Calculated properties

Crystal  Case  Theory  Remark  log10 of the summed rate of all one-step unimolecular decomposition pathways in s⁻¹ at 100 °C  log10 of the summed rate of all one-step unimolecular decomposition pathways in s⁻¹ at 200 °C  log10 of the summed rate of all one-step unimolecular decomposition pathways in s⁻¹ at 300 °C  log10 of the summed rate of all one-step unimolecular decomposition pathways in s⁻¹ at 400 °C  Temperature needed for one-step unimolecular decomposition at a total rate of 0.01 s⁻¹ [°C]
gaseous SiCl3N(C(CH3)(NCH3))(CH3)  10 Pa in 100 Pa of N2  unimolecular rate theory on CCSD(T)//PBE0-D3(BJ)  the same calculation in ωB97M-V missed its lab check on main-group rates; faster routes may be missing  -23.6  -16.0  -10.9  -7.2  575